DFT results

## Ba3LaBi3 in R3c, temperature: 900, bands: hse06, carriers: holes, doping: 19
perturbation theory (r2SCAN) results
ε$_∞$ (AMSET input): 12.2

## SbAsTe$_3$ in #12
perturbation theory (r2SCAN) results
ε$_∞$ (AMSET input): 27.0

## ordered CdSb$_{0.5}$As$_{0.5}$ in #29, temperature: 600, bands: hse06, carriers: holes, doping: 19
perturbation theory (r2SCAN) results
ε$_∞$ (AMSET input): 19.7

## SnAgCu$_3$P$_{10}$ in #160, temperature: 600, bands: hse06, carriers: electrons, doping: 19
perturbation theory (r2SCAN) results
ε$_∞$ (AMSET input): 13.1

## BiSrLi in #62, temperature: 600, bands: hse06, carriers: electrons, doping: 19
perturbation theory (r2SCAN) results
ε$_∞$ (AMSET input): 9.9

## TaTlS$_3$ in #62, temperature: 600, bands: hse06, carriers: electrons, doping: 19
perturbation theory (r2SCAN) results
ε$_∞$ (AMSET input): 10.0

## RuSbAs in P21/c, temperature: 600, bands: hse06, carriers: electrons, doping: 19
perturbation theory (r2SCAN) results
ε$_∞$ (AMSET input): 21.1

## ordered Mg$_{0.375}$Cd$_{0.625}$Sb in #1, temperature: 900, bands: hse06, carriers: holes, doping: 19
perturbation theory (r2SCAN) results
ε$_∞$ (AMSET input): 16.6

## r-BN in #160, temperature: 300, bands: hse06, carriers: holes, doping: 19
perturbation theory (r2SCAN) results
ε$_∞$ (AMSET input): 3.9

## Cu$_2$PbO$_2$ in #15, temperature: 600, bands: hse06, carriers: electrons, doping: 19
perturbation theory (r2SCAN+U) results
ε$_∞$ (AMSET input): 7.0

## RbTlIn2Se4 in I422, temperature: 600, bands: hse06, carriers: electrons, doping: 19
perturbation theory (r2SCAN) results
ε$_∞$ (AMSET input): 6.7

## InS in #194, temperature: 900, bands: hse06, carriers: holes, doping: 19
perturbation theory (r2SCAN) results
ε$_∞$ (AMSET input): 5.8

## KBiTi2O6 in I4mm, temperature: 300, bands: hse06, carriers: holes, doping: 19
perturbation theory (r2SCAN) results
ε$_∞$ (AMSET input): 5.0

## CdCu$_2$SiTeSe$_3$ in #8
perturbation theory (r2SCAN) results
ε$_∞$ (AMSET input): 9.1

## alpha-RuP4 in P21/c, temperature: 600, bands: hse06, carriers: holes, doping: 19
perturbation theory (r2SCAN) results
ε$_∞$ (AMSET input): 15.9

## Cu$_3$AgO$_2$ in #214, temperature: 600, bands: hse06, carriers: holes, doping: 19
perturbation theory (r2SCAN+U) results
ε$_∞$ (AMSET input): 6.6

## SnIn$_2$Se$_4$ in #164, temperature: 600, bands: hse06, carriers: holes, doping: 19
perturbation theory (r2SCAN) results
ε$_∞$ (AMSET input): 8.9

## TaAu$_3$Te$_4$ in #215, temperature: 600, bands: hse06, carriers: holes, doping: 19
perturbation theory (r2SCAN) results
ε$_∞$ (AMSET input): 9.6

## Ga2O3 in Ia-3, temperature: 300, bands: hse06, carriers: electrons, doping: 19
perturbation theory (r2SCAN) results
ε$_∞$ (AMSET input): 3.9

## As$_2$Te$_2$Se in #14, temperature: 600, bands: hse06, carriers: electrons, doping: 19
perturbation theory (r2SCAN) results
ε$_∞$ (AMSET input): 12.9

## Ca$_3$Sb$_2$ in #164, temperature: 900, bands: hse06, carriers: holes, doping: 19
perturbation theory (r2SCAN) results
ε$_∞$ (AMSET input): 7.7

## HgMg$_2$Te$_3$ in #119, temperature: 900, bands: hse06, carriers: holes, doping: 19
perturbation theory (r2SCAN) results
ε$_∞$ (AMSET input): 6.7

## Na$_3$HTe in #194
perturbation theory (r2SCAN) results
ε$_∞$ (AMSET input): 4.3

## ordered SiTe$_{0.5}$S$_{0.5}$ in #9, temperature: 900, bands: hse06, carriers: holes, doping: 19
perturbation theory (r2SCAN) results
ε$_∞$ (AMSET input): 8.0

## rocksalt PbTe, temperature: 300, bands: hse06, carriers: holes, doping: 19
perturbation theory (r2SCAN) results
ε$_∞$ (AMSET input): 23.5

## CdZn2Te3 in Cc, temperature: 600, bands: hse06, carriers: holes, doping: 19
perturbation theory (r2SCAN) results
ε$_∞$ (AMSET input): 7.8

## InSbSe in #6
perturbation theory (r2SCAN) results
ε$_∞$ (AMSET input): 7.8

## KGeSb in #160, temperature: 300, bands: hse06, carriers: electrons, doping: 19
perturbation theory (r2SCAN) results
ε$_∞$ (AMSET input): 10.0

## BaSe$_2$ in #140, temperature: 600, bands: hse06, carriers: electrons, doping: 19
perturbation theory (r2SCAN) results
ε$_∞$ (AMSET input): 5.9

## C-type Sc$_2$O$_3$, temperature: 900, bands: hse06, carriers: electrons, doping: 19
perturbation theory (r2SCAN) results
ε$_∞$ (AMSET input): 4.3

## B$_2$O$_3$ in #60, temperature: 300, bands: hse06, carriers: electrons, doping: 19
perturbation theory (r2SCAN) results
ε$_∞$ (AMSET input): 2.9

## ordered Sn$_{0.5}$Ge$_{0.5}$S in #160, temperature: 900, bands: hse06, carriers: holes, doping: 19
perturbation theory (r2SCAN) results
ε$_∞$ (AMSET input): 7.0